Simulation summary

Crystal, Symmetry, Method, Magnetization M [μ_B/atom]
VBe2BaF8, R-3, r2SCAN+U, 0.25
Ce4NiOS6, P63mc, r2SCAN meta-GGA, 0.17
Fe4CaP12, Im-3, r2SCAN meta-GGA, 0.10
Li2CoF4, C2/m, r2SCAN+U, 0.00
Am2O2(SO4), C2/c, r2SCAN meta-GGA, 1.33
Ni13Gd3B2, P6/mmm, r2SCAN meta-GGA, 1.06
Ca3La3Sn4, Amm2, r2SCAN meta-GGA, 0.08
AuNiBa3, C2/m, r2SCAN+rVV10, 0.00
C4H14F4N2O2V, P-1, r2SCAN+rVV10, 0.04
C24H30N8NiO12, P-1, r2SCAN+rVV10, 0.03
Ag2ScY2, P4/mbm, r2SCAN meta-GGA, 0.36
Au5Ag2Mn, I4/mmm, r2SCAN meta-GGA, 0.00
Bi2VHf4, I4/mcm, r2SCAN meta-GGA, 0.00
Au5PdBa12, C2/m, r2SCAN+rVV10, 0.06
WCs3S4, Pnma, r2SCAN+rVV10, 0.00
Y8NiZn2, C2/m, r2SCAN meta-GGA, 0.00
RhFe2Sc6, Immm, r2SCAN meta-GGA, 0.00
PuCe3K4Se8, R-3m, r2SCAN+rVV10, 0.00
EuHAt, P4/nmm, r2SCAN+rVV10, 2.33
Ti3Ra3O8, P-1, r2SCAN+U, 0.00
AmK3F8, I4/mmm, r2SCAN meta-GGA, 0.33
C3H9F6N3O2V2, P2221, r2SCAN+U+rVV10, 0.00
VAgS2, P-6m2, r2SCAN meta-GGA, 0.00
Cs2AgMoCl6, R-3m, r2SCAN+U+rVV10, 0.00